DFT results

CdCl2-type CoCl2 in R-3m, sheet, 2 layers by vdW-DF-cx => cleavage energy 0.29 J/m²